Computed values

DFT (PBE) gives FeMnNb$_{2}$ [No. 123] a density ρ of 8.552 g cm⁻³, an average distance from each atom to its closest neighbor of 2.652 angstrom, a unit-cell parameter a of 3.069 angstrom, a unit-cell parameter c of 6.115 angstrom and a mean bond length between the Nb site and its 8 nearest neighbours of 2.654 angstrom.